trigonal HgGeTe (No. 156), point defect Ga_{Hg}, 11.1% Ga; rVV10; density of states within about 0.4 eV of the Fermi level 0.225 states/eV per atom
rutile IrO₂, neutral point defect Hᵢ, 24-atom cell; DFT-PBEsol; density of states within about 0.4 eV of the Fermi level 0.439 states/eV per atom
NiAu3 (P4/mmm); DFT-PBEsol; density of states within about 0.4 eV of the Fermi level 0.914 states/eV per atom
Ti5Ni5Ge6 (Pm); DFT-PBEsol; density of states within about 0.4 eV of the Fermi level 0.686 states/eV per atom
ZrCu2Zn10 (P-1), Mg substituting for Zn (10-fold site), 1 in 20; DFT (LDA); density of states within about 0.4 eV of the Fermi level 0.297 states/eV per atom
Ca3LaY3Te8 (R-3m), neutral Ca vacancy, 30-atom cell; DFT (LDA); density of states within about 0.4 eV of the Fermi level 0.232 states/eV per atom
A15 Nb₃Al (No. 223); DFT (LDA); density of states within about 0.4 eV of the Fermi level 1.288 states/eV per atom
Sr2In (I4/mmm), neutral In-on-Sr antisite, 27-atom cell; DFT-PBEsol; density of states within about 0.4 eV of the Fermi level 0.767 states/eV per atom
cubic Sc₃SiC (No. 221), point defect Ni_{Si}, 1 in 7; DFT (r2SCAN); density of states within about 0.4 eV of the Fermi level 0.371 states/eV per atom
rhombohedral Ta₄MoS₁₀ (No. 160); r2SCAN+D3(BJ); density of states within about 0.4 eV of the Fermi level 0.497 states/eV per atom
monoclinic Ti₄NbAl₅ (No. 8), neutral point defect V_{Al} (next to 5 Al and 7 Ti), 30-atom cell; DFT (r2SCAN); density of states within about 0.4 eV of the Fermi level 0.789 states/eV per atom
tetragonal CdAg₁₁Al₂₀ (No. 119); vdW-DF-cx; density of states within about 0.4 eV of the Fermi level 0.368 states/eV per atom
trigonal Nb₂Si₃C₅ (No. 156), point defect Sb_{Si} (site 3 of 3), 8.33% Sb; v2-sregTM; density of states within about 0.4 eV of the Fermi level 0.342 states/eV per atom
rhombohedral ordered CaMg₁.₅Zn₀.₅ (No. 166), point defect Au_{Zn}, 1 in 4; mBEEF; density of states within about 0.4 eV of the Fermi level 0.610 states/eV per atom
rhombohedral Al₄HfZr₂C₆ (No. 166), neutral point defect V_{C} (next to 3 Al and 3 Zr), 52-atom cell; optPBE-vdW; density of states within about 0.4 eV of the Fermi level 0.163 states/eV per atom
La3Fe2Sn7 (P2/m), Ca substituting for La (next to 4 Fe and 10 Sn), 1 in 6; DFT (r2SCAN); density of states within about 0.4 eV of the Fermi level 0.573 states/eV per atom; spin polarisation near the Fermi level -32.78 %; net spin moment of the cell 7.88 μB; largest spin moment on one atom 2.127 μB
CuCoAs (P4/nmm), neutral Co-on-Cu antisite, 24-atom cell; hybrid DFT (HSE06); density of states within about 0.4 eV of the Fermi level 0.224 states/eV per atom; spin polarisation near the Fermi level 28.80 %; net spin moment of the cell 15.07 μB; largest spin moment on one atom 1.844 μB
Zr8CN2 (C2/m); hybrid DFT (HSE06); density of states within about 0.4 eV of the Fermi level 0.427 states/eV per atom
HfZr2NbN4 (R-3m), C substituting for N (next to 3 Hf and 3 Zr), 25% C; DFT (r2SCAN); density of states within about 0.4 eV of the Fermi level 0.291 states/eV per atom
tetragonal Pd₃Al (No. 140), point defect Sn_{Al}, 1 in 8; r2SCAN+SOC; density of states within about 0.4 eV of the Fermi level 0.497 states/eV per atom
orthorhombic HfTi₄Mo₃Si₈ (No. 25); MS1; density of states within about 0.4 eV of the Fermi level 0.503 states/eV per atom
Zr2C (C2/m), S substituting for C, 1 in 12; DFT (r2SCAN); density of states within about 0.4 eV of the Fermi level 0.580 states/eV per atom
orthorhombic IrCo₃Si₂ (No. 26), neutral point defect Co_{Ir}, 24-atom cell; DFT (r2SCAN); density of states within about 0.4 eV of the Fermi level 0.603 states/eV per atom; spin polarisation near the Fermi level -41.86 %; net spin moment of the cell 11.54 μB; largest spin moment on one atom 1.426 μB
Zr2Ir3PtSi4 (P-4m2), neutral Zr vacancy, 30-atom cell; DFT (r2SCAN); density of states within about 0.4 eV of the Fermi level 0.400 states/eV per atom
tetragonal CoPdSi (No. 129), point defect Al_{Si}, 1 in 8; DFT (r2SCAN); density of states within about 0.4 eV of the Fermi level 0.628 states/eV per atom; spin polarisation near the Fermi level -61.83 %; net spin moment of the cell 6.284 μB; largest spin moment on one atom 1.184 μB
tetragonal Ca₂Ir₂GaSi (No. 99), neutral point defect Si_{Ga}, 24-atom cell; DFT-PBEsol; density of states within about 0.4 eV of the Fermi level 0.434 states/eV per atom
gamma′-Ni3Al (Pm-3m), Cu substituting for Ni, 1 in 24; DFT (r2SCAN); density of states within about 0.4 eV of the Fermi level 0.615 states/eV per atom; spin polarisation near the Fermi level -49.49 %; net spin moment of the cell 6.405 μB; largest spin moment on one atom 0.403 μB
rock-salt NbC, point defect Cu_{Nb}, 1 in 16; DFT (r2SCAN); density of states within about 0.4 eV of the Fermi level 0.391 states/eV per atom
orthorhombic Ca₂LaIr (No. 62); hybrid DFT (HSE06); density of states within about 0.4 eV of the Fermi level 0.641 states/eV per atom
tetragonal RuPt₄Cu₂Al (No. 123), neutral point defect Ru_{Pt}, 32-atom cell; DFT (r2SCAN); density of states within about 0.4 eV of the Fermi level 0.832 states/eV per atom
trigonal Zr₃NiCu₂Al₃ (No. 157), neutral point defect Cu_{Zr}, 27-atom cell; hybrid DFT (HSE06); density of states within about 0.4 eV of the Fermi level 0.425 states/eV per atom
hexagonal Zr₆CuBi₂ (No. 189); DFT (LDA); density of states within about 0.4 eV of the Fermi level 0.898 states/eV per atom